formula & space group & case & functional & remark & result & measured \\
\hline
Zn(Me-amd)(C2H5) adsorbed on Ir(111) & - & Me-amd: N,N'-dimethylacetamidinate & r2SCAN+rVV10//rev-vdW-DF2 & the same calculation in rev-vdW-DF2 missed its lab check on binding energies & adsorption Gibbs free energy ΔG$_{ads}$(T, p) at T = 200 °C and p = 10 Pa, harmonic approximation -1.87 eV; adsorption Gibbs free energy ΔG$_{ads}$(T, p) at T = 300 °C and p = 10 Pa, harmonic approximation -1.51 eV; adsorption Gibbs free energy ΔG$_{ads}$(T, p) at T = 400 °C and p = 10 Pa, harmonic approximation -1.15 eV & - \\
CH$_2$CHCH$_2$* → CH$_2$CHCH* + H* on Rh(111) & - & - & RPBE//rev-vdW-DF2 & - & intrinsic activation energy of the surface step, from the adsorbed reactant 0.68 eV & - \\
Sb-substituted 4H-SiC (P63mc, dopant concentration 7.6×10²⁰ cm⁻³, 1.56% of Si positions) & - & periodically repeated neutral dopants, h site coordinated by 4 C, r2SCAN lattice constants of the pristine host, site symmetry 3m, no SOC & DFT-r2SCAN & not checked against measurements; another form is close in energy, and other methods may prefer it & Fermi velocity relative to that of the undoped band, corrected for supercell zone folding 0.99; spectral weight of the unfolded band at the Fermi surface 99 %; Sb character of the band at the Fermi surface 7.6 %; fraction of the band on the replaced host atom prior to doping, at the Fermi surface 1.2 % & - \\
a-In–Ga–Zn–O with cation ratio In:Ga:Zn = 1:2:1 & - & O atom (bonded to 1 In, 1 Ga and 1 Zn; 2.72 Å from the defect) at interstitial H (charge -1; as H on metal; nearest metals Zn at 1.7 Å, In at 2.0 Å, In at 2.6 Å, Zn at 3.0 Å and Ga at 3.1 Å) & DFT-r2SCAN & not checked against measurements; a learned potential made the glass; usually not the lowest form at this charge; without the cell's charged background, about 0.2 eV higher per unit of positive charge; with the core hole its sign may differ & initial-state O 1s binding energy relative to the average for oxygen in the defect-free film -0.44 eV; initial-state O 1s core-level binding energy shift relative to the same atom in the defect-free structure -0.06 eV & - \\
β-silicon nitride & P6$_3$/m, hexagonal & Sc-on-Si substitution (ScSi) & DD-RSH-CAM & a lower state may be missing; the carriers may be the host's own; a charge may not be stable; a further charge may be stable; this method missed its lab check & highest thermodynamically stable charge state 1 e; lowest stable charge state -3 e & - \\
polar orthorhombic (Pca21) Hf0.5Zr0.5O2 with In on 12.5% of the cation sites and Nb on 12.5% of the cation sites & - & stress-free, one quasi-random Hf12Zr12In4Nb4O64 cell, lowest unconstrained path found for polarization reversal in 32 formula units & r2SCAN+rVV10 & - & transition-state volume per cation 33.70 Å³; computed electronic band gap (at the transition state) 3.6 eV & - \\
gaseous SnMe3(GeH3)⁻ & - & doublet, anion of: (germyl)trimethyltin & ωB97X-D3(BJ) & the ion is at best metastable & largest ∠C–Sn–Ge 157 deg & - \\
NiSi$_2$ (nickel disilicide) & - & non-close-packed step running along [11$\bar{2}$] on the (111) surface, fluorite structure, unreconstructed, terrace ending in a whole Si-Ni-Si layer, one layer high, from the vicinal (021) surface with terraces 3.8 Å wide, third lowest-energy edge termination in PBEsol at midway chemical potentials, whose least coordinated atom is Si with 4 neighbours, stoichiometric & RPBE on rescaled PBEsol geometries & such dipoles came out smaller than the few measured ones & dipole moment per step-edge period μ$_{step}$ (positive for a work function decrease) -0.208 D & - \\
m-hafnia & - & Ag-on-Hf substitution (AgHf), spin-polarized, total moment 0 μB at charge state +1 and 1 μB at charge state 0 & DFT-HSE06 & one charge is never the lowest (negative U); the carrier changes its orbital on the way; one vibration describes it poorly; the host also self-traps holes; from an extrapolated curve; such barriers missed their lab check, and real ones can be far lower & classical hole capture barrier at charge 0 from the configuration coordinate diagram 0.38 eV & - \\
aqueous oxidation of the Si-Si bond of SiH2(OH)-SiH2PH2 (a cluster model of phosphorus-doped silicon) by HO2⁻ & - & with 3 extra water molecules treated explicitly, 1 mol L⁻¹ etchant, oxidation via a multistep mechanism & B3LYP-D4/C-PCM & this method missed its lab check & ΔG(lower → upper point) at T = 25 °C using the barrier-determining pair from ωB97M-V 43.3 kJ/mol & - \\
unimolecular dissociation pathway B(SiCl$_3$)Cl$_2$⁻ → SiCl$_3$⁻ + BCl$_2$ in vacuum & - & - & ωB97M-V//ωB97X-D3(BJ) & not checked against measurements & 0 K dissociation energy 2.34 eV & - \\
wurtzite zinc oxide & - & oxygen–zinc divacancy (VO–VZn), charge +2, spin 1, about Cs symmetry, nucleus: O with 3 Zn at 2.00 to 2.01 Å, with the most spin, mean of 2 alike & PBEsol on HSE06 geometries & - & isotropic part of the ¹⁷O hyperfine tensor -8.48 MHz; anisotropic ¹⁷O hyperfine coupling constant b (A∥ = a + 2b) -27.7 MHz; ¹⁷O nuclear quadrupole coupling e²Qq/h -2.86 MHz; N↑ − N↓ in the atom's Voronoi cell 0.416 electrons & - \\
NH$_2$/OH/NH-terminated amorphous Si$_2$N$_2$O (1.7, 3.4 and 3.4 groups/nm², respectively) & - & reaction N-H* + Ge2H6 → N-GeH3* + GeH4, in-plane cell area 1.18 nm², pressure of the gas 10 Pa & transition-state theory on HSE06-D3(BJ)//r2SCAN+rVV10 & r2SCAN+rVV10 missed its lab check on sticking probabilities; a higher saddle may lie on the way; an approximate top, which may be no true saddle; its edge-sharing tetrahedra may be unusually reactive; one patch of a glass that a learned potential made; the slab has a lower form; with estimated vibrations & log10 of the site-normalized net reaction rate in s⁻¹ at 150 °C, with competing channels neglected -14.7; log10 of the site-normalized net reaction rate in s⁻¹ at 250 °C, with competing channels neglected -11.9; log10 of the site-normalized net reaction rate in s⁻¹ at 350 °C, with competing channels neglected -10.0; log10 of the site-normalized net reaction rate in s⁻¹ at 450 °C, with competing channels neglected -8.6 & - \\
scandium replacing aluminum paired with oxygen replacing nitrogen at the 180-degree domain wall on (10$\bar{1}$0) in wurtzite AlN & - & IDB* zigzag wall, q = +1, defect sites (0.333, 0.667, 0) and (-0.333, 0.333, 0) in the paraelectric reference cell, 93 Å² of wall per defect, wall kept planar as it moves & r2SCAN+rVV10 & not checked against measurements & intrinsic domain-wall motion barrier (no defect) for the same wall area 3.109 eV & - \\
amorphous In-Zn oxide (In:Zn = 5:1) & - & In atom (bonded to 6 O; 3.50 Å from the defect) at interstitial H (charge -1; as H on metal; nearest metals Zn at 1.6 Å, In at 1.9 Å, In at 2.9 Å, Zn at 3.1 Å and In at 3.5 Å) & DFT-r2SCAN & not checked against measurements; a learned potential made the glass; usually not the lowest form at this charge; without the cell's charged background, about 0.2 eV higher per unit of positive charge; with the core hole its sign may differ & initial-state In 1s binding energy relative to the average for indium in the defect-free film -0.09 eV; initial-state In 1s core-level binding energy shift relative to the same atom in the defect-free structure -0.19 eV & - \\
addition channel of the gas-phase WOCl$_4$ + BCl$_3$ reaction leading to W(BCl$_2$O)Cl$_5$ & - & - & r2SCAN-D4//ωB97X-D3(BJ) & not checked against measurements & enthalpy change at 298 K from the separated reactants to the singlet activated complex of step 1 of 2 45.7 kJ/mol & - \\
bare Ru(0001) versus amorphous HfO2 with 6.7 OH per nm² & - & initial uptake of HfCl4 after the inhibitor butanal (100 Pa; a layer with a one-molecule gap in each cell wherever it stays), precursor at 10 Pa & transition-state theory on optB88-vdW//r2SCAN+rVV10 (no better than guessing on published processes) & r2SCAN+rVV10 missed its lab check on sticking probabilities; first steps on ideal surfaces, not a film's selectivity; one patch of a glass that a learned potential made; this approach missed its lab check on selectivity; uptake on HfO2 is rough; uptake on Ru(0001) may be too high & base-10 logarithm of the uptake rate on Ru(0001) relative to HfO$_2$ at 150 °C 0.0; base-10 logarithm of the uptake rate on Ru(0001) relative to HfO$_2$ at 250 °C 0.0; base-10 logarithm of the uptake rate on Ru(0001) relative to HfO$_2$ at 350 °C 0.0 & - \\
non-crystalline InGaZnO$_4$ carrying 6.9 OH per nm² of surface & - & Cl atom (bonded to Ga of the surface) of reacted SiHCl3 (split into Cl2HSi (on O) and Cl (on Ga)), θ = 0.86 nm⁻² & PBEsol ΔSCF on r2SCAN+rVV10 geometries & not checked against measurements; one small patch, and a learned potential made the glass; the surface is metastable, as it has a lower form; other products may be lower & Cl 2p3/2 core-level shift with respect to Si-bound Cl in gaseous SiHCl$_3$ -3.11 eV & - \\
one Y adatom on free-standing monolayer 1H-MoS$_2$ with a 21.8° pentagon-heptagon tilt boundary containing Mo-Mo bonds & - & at the energy maximum along the penetration reaction coordinate & r2SCAN+rVV10 & - & perpendicular distance from the mid-plane of the sheet 0.68 angstrom; q$_{Bader}$(Y) 1.53 e; site-projected moment of Y (Hirshfeld scheme) 0.00 μ_B; net spin moment 1 μ_B; shortest Y-S distance 2.53 angstrom; shortest Y-Mo distance 2.63 angstrom & - \\
α-Al$_2$O$_3$(0001) (hydroxylated, 15.3 μ-OH/nm²) & - & ordered monolayer of the silanetriol C12H28O3Si (O-H* + R-Si(OH)3 → O-Si(OH)2R* + H2O, R = dodecyl) & optB88-vdW on rev-vdW-DF2 geometries & not checked against measurements; the silanes aren't cross-linked; a small difference, which magnifies errors & energy change per molecule added on taking the packing density from 3.41 to 5.11 per nm² (negative if energy is released) -0.4 eV & - \\
H at an interstitial site in amorphous In-Ga oxide (In:Ga = 3:1 at. ratio) & - & site-averaged, E$_F$ at the CBM, relative to ½H$_2$ & DFT-r2SCAN & a learned potential made the glass; not checked against measurements; some of its traps are shallow in r2SCAN, and may ionise in a larger cell & formation energy in charge state -1 1.20 eV; formation energy E$_{form}$ at net charge -1, using only hydride-type structures at net charge -1 1.70 eV & - \\
a-In–Ga–Zn–O with cation ratio In:Ga:Zn = 2:1:2 & - & metal with a share of the trapped electrons at an O vacancy (charge 0) & DFT-r2SCAN & such values missed their lab check; a learned potential made the glass; some sites may ionize in a larger cell & mean absolute ⁶⁷Zn NQCC (C_Q) across 7 sites where that atom is Zn 22.6 MHz; minimum magnitude of the ⁶⁷Zn quadrupolar coupling constant C_Q over 7 sites where that atom is Zn 14.9 MHz; highest absolute value of C_Q(⁶⁷Zn) across 7 Zn-occupied sites 36.5 MHz; ⁶⁷Zn NQCC (C_Q) magnitude scatter (1σ, N = 7 Zn sites) 7.3 MHz; gallium-71 quadrupolar coupling magnitude C_Q averaged across 11 sites where the atom is gallium 19.0 MHz; minimum magnitude of C_Q(⁷¹Ga) over 11 such Ga sites 12.1 MHz & - \\
the gas-phase dissociation InCl2(OH2) → InCl(OH2) + Cl & - & - & B2GP-PLYP-D3(BJ)//ωB97X-D3(BJ) & not checked against measurements & ΔE$_{diss}$(0 K) 1.98 eV & - \\
D023 Al3Zr(114) / 7 atomic planes of Ta-terminated rock-salt TaN(111) / D023 Al3Zr(114) junction & - & bottom-to-top order, 1:7:1 commensurate interface supercell (surface cells per layer), max. strain 3.5%, layer-to-layer twist of close-packed rows 26°, then 26°, top and bottom electrodes aligned & r2SCAN + Landauer transport & this method missed its lab check on sharp joins of pure metals; an idealized interface & RA product 3.62 fΩ m²; electron reflection coefficient R (mean) 58.7 %; Landauer conductance per unit cross-sectional area 0.1620 ×10¹⁵ S/m² & - \\
LaOs2Si2 & I4/mmm & averaged over orientations, single crystal with fully diffuse surfaces & PBEsol + a Boltzmann size-effect model & not checked against measurements; its bulk resistivity comes from a calculation that missed its lab check & electrical resistivity as a 5 nm thin film at 295 K 35.6 μΩ-cm; electrical resistivity as a 10 nm thin film at 295 K 27.5 μΩ-cm; electrical resistivity as a 20 nm thin film at 295 K 23.3 μΩ-cm; electrical resistivity as a 50 nm thin film at 295 K 20.9 μΩ-cm & - \\
NiSi (nickel monosilicide) & Pnma, orthorhombic & Zn-on-Ni substitution (ZnNi) & DFT-r2SCAN & - & Zn Bader charge 0.13 e; local magnetic moment on Zn 0.0 μ_B; V$_{rel}$ 6.1 Å³; minimum Zn-Si distance 2.38 angstrom; minimum Zn-Ni distance 2.59 angstrom & - \\
α-quartz SiO2 & P3221 & interstitial C, net spin 0 μB at charge 0 and 1 μB at charge -1 & HISS & this method missed its lab check & (0/-) defect level above the top of the valence band 6.39 eV; (0/-) defect level below the bottom of the conduction band 2.58 eV & - \\
RuAl & Pm-3m & free-standing 0.75 nm thick (100) film, 5 atomic layers, both faces Al-terminated, with 5.6 O atoms/nm² adsorbed in an ordered layer on the top face & DFT-r2SCAN & - & DOS(E$_F$) normalised by the number of atoms in the conductor 0.395 states/(eV atom) & - \\
theta-TaN & P-6m2 & S on N's site & DFT-r2SCAN & a doubtful electronic state; not checked against measurements & lowest eigenvalue of the elastic dipole tensor (positive for lattice expansion) 19.4 eV; median of the three elastic dipole tensor eigenvalues (positive when the crystal tends to expand) 19.4 eV; largest principal value of the elastic dipole tensor (positive for lattice expansion) 21.4 eV & - \\
TiC (titanium carbide) & Fm$\bar{3}$m, cubic & (100) slab, optimized 1×1 slab, 17.3 Å thick, cut between layers with spacing d = 2.16 Å, Ti + C termination at both top and bottom & DFT-r2SCAN & - & electron work function 4.6 eV & work function = 3.8 eV ((100) face) \\
gaseous ReBr4 & - & name: rhenium tetrabromide & ωB97M-V//ωB97X-D3(BJ) & - & cation energy change on optimisation from the neutral molecule's geometry -0.51 eV; E(anion//anion) − E(anion//neutral) -1.10 eV & - \\
4-cation-layer rutile (P42/mnm) TiO$_2$(110) slab in vacuum & - & peroxo groups on both faces, from 2 extra O on each per 38 Å², 2×1 cell & r2SCAN+rVV10 & not checked against measurements & interlayer relaxation between cation layers 1 and 2 relative to the bulk (numbered from the surface, averaged over both faces) -0.2 %; interlayer relaxation between cation layers 2 and 3 relative to the bulk (numbered from the surface, averaged over both faces) 1.4 % & - \\